Calculated properties

1. Ni16Zr3Nd5As12 (#189): r2SCAN principal EFG component V_zz at the Zr site -4.39 ×10²¹ V/m², asymmetry parameter of the electric field gradient at Zr 0.29, modulus of the zirconium nuclear quadrupole coupling e²Qq/h 18.7 MHz, highest nuclear quadrupole resonance frequency of zirconium 5.52 MHz